Simulation summary

compound & symmetry & system & theory & remark & result \\
\hline
In$_{2}$GaAlO$_{6}$ & Cm, No. 8 & - & DFT-PBEsol & doubtful & directional harmonic mean hole mass ⟨1/m$_h$*⟩⁻¹ 0.777 m_0 \\
Al$_4$ZnMgO$_8$ & Cm & (001) biaxial strain, ε = -1.5% & DFT-r2SCAN & - & directional harmonic mean hole mass ⟨1/m$_h$*⟩⁻¹ 3.146 m_0; energy relative to the unstrained structure 4.289 meV/atom; mean in-plane normal stress in the tension-positive convention -4.531 GPa \\
GeF$_2$ & P2$_1$2$_1$2$_1$ & (100) biaxial strain, ε = +1% & rev-vdW-DF2 & - & directional harmonic mean hole mass ⟨1/m$_h$*⟩⁻¹ 2.442 m_0; energy relative to the unstrained structure 0.024 meV/atom; mean in-plane normal stress in the tension-positive convention 0.317 GPa \\
Sb$_2$SeTe$_2$ & - & ultrathin sheet & WC & - & directional harmonic mean hole mass ⟨1/m$_h$*⟩⁻¹ 0.227 m_0 \\